Simulation summary

* gas-phase reaction Si(CH3)3(OCH3) + Si(OCH3)(OSiH3)3 → Si(CH3)3(OSi(OSiH3)3) + CH3OCH3, second reactant: a molecular model of a methoxy group; surface modeled: silica: transition-state theory with Eckart tunneling on ωB97M-V//ωB97X-D3(BJ) (remark: not checked against measurements) base-10 logarithm of the limiting high-pressure rate constant k∞ in cm³ molecule⁻¹ s⁻¹ at 100 °C -59.6, base-10 logarithm of the limiting high-pressure rate constant k∞ in cm³ molecule⁻¹ s⁻¹ at 200 °C -50.7, base-10 logarithm of the limiting high-pressure rate constant k∞ in cm³ molecule⁻¹ s⁻¹ at 300 °C -44.9, base-10 logarithm of the limiting high-pressure rate constant k∞ in cm³ molecule⁻¹ s⁻¹ at 400 °C -40.7
* gas-phase reaction Hf(N(CH3)2)3Cp + HOSiH2OSiH2OH → Hf(OSiH2OSiH2OH)(N(CH3)2)2Cp + HN(CH3)2, second reactant: a molecular model of a pair of neighbouring silanols; surface modeled: silica: transition-state theory with Eckart tunneling on ωB97M-V//ωB97X-D3(BJ) (remark: not checked against measurements; a proton relay through the neighboring OH wasn't searched, and can be far lower; overstated, as the saddle lies below the reactants) base-10 logarithm of the limiting high-pressure rate constant k∞ in cm³ molecule⁻¹ s⁻¹ at 100 °C -11.8, base-10 logarithm of the limiting high-pressure rate constant k∞ in cm³ molecule⁻¹ s⁻¹ at 200 °C -13.2, base-10 logarithm of the limiting high-pressure rate constant k∞ in cm³ molecule⁻¹ s⁻¹ at 300 °C -14.1, base-10 logarithm of the limiting high-pressure rate constant k∞ in cm³ molecule⁻¹ s⁻¹ at 400 °C -14.7
* the gas-phase reaction WF6 + Si(OH)(CH3)(OSiH3)2 → W(OSi(CH3)(OSiH3)2)F5 + HF, second reactant: a molecular model of a silanol beside a methyl; surface modeled: a low-k organosilicate: transition-state theory with Eckart tunneling on ωB97M-V//ωB97X-D3(BJ) (remark: not checked against measurements) base-10 logarithm of the limiting high-pressure rate constant k∞ in cm³ molecule⁻¹ s⁻¹ at 100 °C -23.1, base-10 logarithm of the limiting high-pressure rate constant k∞ in cm³ molecule⁻¹ s⁻¹ at 200 °C -21.6, base-10 logarithm of the limiting high-pressure rate constant k∞ in cm³ molecule⁻¹ s⁻¹ at 300 °C -20.7, base-10 logarithm of the limiting high-pressure rate constant k∞ in cm³ molecule⁻¹ s⁻¹ at 400 °C -20.0
* gas-phase silylation Rh(hfac)(CO)2 + Si2H6 → Rh(SiH3)(CO)2 + SiH3OC(CF3)(CHC(CF3)(O)), hfac: hexafluoroacetylacetonate: transition-state theory with Eckart tunneling on r2SCAN-D4//ωB97X-D3(BJ) (remark: not checked against measurements) base-10 logarithm of the limiting high-pressure rate constant k∞ in cm³ molecule⁻¹ s⁻¹ at 100 °C -28.4, base-10 logarithm of the limiting high-pressure rate constant k∞ in cm³ molecule⁻¹ s⁻¹ at 200 °C -25.5, base-10 logarithm of the limiting high-pressure rate constant k∞ in cm³ molecule⁻¹ s⁻¹ at 300 °C -23.6, base-10 logarithm of the limiting high-pressure rate constant k∞ in cm³ molecule⁻¹ s⁻¹ at 400 °C -22.3
* ReF5 + HF abstraction channel of the gas-phase H + ReF6 reaction: transition-state theory with Eckart tunneling on r2SCAN-D4//ωB97X-D3(BJ) (remark: not checked against measurements; strong spin-orbit coupling is left out) base-10 logarithm of the limiting high-pressure rate constant k∞ in cm³ molecule⁻¹ s⁻¹ at 100 °C -10.3, base-10 logarithm of the limiting high-pressure rate constant k∞ in cm³ molecule⁻¹ s⁻¹ at 200 °C -10.2, base-10 logarithm of the limiting high-pressure rate constant k∞ in cm³ molecule⁻¹ s⁻¹ at 300 °C -10.1, base-10 logarithm of the limiting high-pressure rate constant k∞ in cm³ molecule⁻¹ s⁻¹ at 400 °C -10.1
* gas-phase oxidative addition Rh(C2H4)(acac) + H2O → RhH(C2H4)(acac)(OH), acac: acetylacetonate: transition-state theory with Eckart tunneling on PW6B95-D3(BJ)//ωB97X-D3(BJ) (remark: the same calculation in ωB97M-V missed its lab check on rates; may be far slower at low pressure) base-10 logarithm of the limiting high-pressure rate constant k∞ in cm³ molecule⁻¹ s⁻¹ at 100 °C -16.5, base-10 logarithm of the limiting high-pressure rate constant k∞ in cm³ molecule⁻¹ s⁻¹ at 200 °C -15.9, base-10 logarithm of the limiting high-pressure rate constant k∞ in cm³ molecule⁻¹ s⁻¹ at 300 °C -15.5, base-10 logarithm of the limiting high-pressure rate constant k∞ in cm³ molecule⁻¹ s⁻¹ at 400 °C -15.2
* homogeneous gas-phase silylation step InCl3 + SiHCl3 → In(SiCl3)Cl2 + HCl: transition-state theory with Eckart tunneling on CCSD(T)//ωB97X-D3(BJ) (remark: not checked against measurements; its basis overbinds saddles with such heavy atoms, so the barrier is probably too low) base-10 logarithm of the limiting high-pressure rate constant k∞ in cm³ molecule⁻¹ s⁻¹ at 100 °C -35.4, base-10 logarithm of the limiting high-pressure rate constant k∞ in cm³ molecule⁻¹ s⁻¹ at 200 °C -31.1, base-10 logarithm of the limiting high-pressure rate constant k∞ in cm³ molecule⁻¹ s⁻¹ at 300 °C -28.2, base-10 logarithm of the limiting high-pressure rate constant k∞ in cm³ molecule⁻¹ s⁻¹ at 400 °C -26.2
* gas-phase abstraction Ir(acac)(CO)2 + CH3 → Ir(CH3C(O)CHC(CH2)O)(CO)2 + CH4, acac: acetylacetonate: transition-state theory with Eckart tunneling on r2SCAN-D4//ωB97X-D3(BJ) (remark: not checked against measurements) base-10 logarithm of the limiting high-pressure rate constant k∞ in cm³ molecule⁻¹ s⁻¹ at 100 °C -15.3, base-10 logarithm of the limiting high-pressure rate constant k∞ in cm³ molecule⁻¹ s⁻¹ at 200 °C -14.9, base-10 logarithm of the limiting high-pressure rate constant k∞ in cm³ molecule⁻¹ s⁻¹ at 300 °C -14.5, base-10 logarithm of the limiting high-pressure rate constant k∞ in cm³ molecule⁻¹ s⁻¹ at 400 °C -14.3
* Cu + SiCl4 product channel of the gas-phase CuCl + SiCl3 reaction: transition-state theory with Eckart tunneling on CCSD(T)//ωB97X-D3(BJ) (remark: not checked against measurements; in ωB97M-V at 300 °C it's limited by collisions, so only an upper bound; overstated, as the saddle lies below the reactants; its basis overbinds saddles with such heavy atoms, so the barrier is probably too low) base-10 logarithm of the limiting high-pressure rate constant k∞ in cm³ molecule⁻¹ s⁻¹ at 100 °C -9.5, base-10 logarithm of the limiting high-pressure rate constant k∞ in cm³ molecule⁻¹ s⁻¹ at 200 °C -9.5, base-10 logarithm of the limiting high-pressure rate constant k∞ in cm³ molecule⁻¹ s⁻¹ at 300 °C -9.6, base-10 logarithm of the limiting high-pressure rate constant k∞ in cm³ molecule⁻¹ s⁻¹ at 400 °C -9.9
* gas-phase ligand exchange Cu(dmap)2 + AlH3 → CuH(dmap) + AlH2(dmap), dmap: 1-dimethylamino-2-propoxide: transition-state theory with Eckart tunneling on PW6B95-D3(BJ)//ωB97X-D3(BJ) (remark: not checked against measurements; in ωB97M-V at 300 °C it's limited by collisions, so only an upper bound; overstated, as the saddle lies below the reactants; the pair may be trapped as a complex) base-10 logarithm of the limiting high-pressure rate constant k∞ in cm³ molecule⁻¹ s⁻¹ at 100 °C -9.4, base-10 logarithm of the limiting high-pressure rate constant k∞ in cm³ molecule⁻¹ s⁻¹ at 200 °C -9.3, base-10 logarithm of the limiting high-pressure rate constant k∞ in cm³ molecule⁻¹ s⁻¹ at 300 °C -9.3, base-10 logarithm of the limiting high-pressure rate constant k∞ in cm³ molecule⁻¹ s⁻¹ at 400 °C -9.2
* gas-phase protolysis IrCp(CO)2 + CH3OH → Ir(CH3O)(CO)2 + CpH: transition-state theory with Eckart tunneling on ωB97M-V//ωB97X-D3(BJ) (remark: this method missed its lab check on rates) base-10 logarithm of the limiting high-pressure rate constant k∞ in cm³ molecule⁻¹ s⁻¹ at 100 °C -31.7, base-10 logarithm of the limiting high-pressure rate constant k∞ in cm³ molecule⁻¹ s⁻¹ at 200 °C -26.8, base-10 logarithm of the limiting high-pressure rate constant k∞ in cm³ molecule⁻¹ s⁻¹ at 300 °C -24.1, base-10 logarithm of the limiting high-pressure rate constant k∞ in cm³ molecule⁻¹ s⁻¹ at 400 °C -22.6
* gas-phase proton-transfer reaction SiCl4 + HI → SiCl3I + HCl: transition-state theory with Eckart tunneling on PBE0-D3(BJ)//ωB97X-D3(BJ) (remark: the same calculation in ωB97M-V missed its lab check on rates) base-10 logarithm of the limiting high-pressure rate constant k∞ in cm³ molecule⁻¹ s⁻¹ at 100 °C -35.3, base-10 logarithm of the limiting high-pressure rate constant k∞ in cm³ molecule⁻¹ s⁻¹ at 200 °C -30.5, base-10 logarithm of the limiting high-pressure rate constant k∞ in cm³ molecule⁻¹ s⁻¹ at 300 °C -27.4, base-10 logarithm of the limiting high-pressure rate constant k∞ in cm³ molecule⁻¹ s⁻¹ at 400 °C -25.2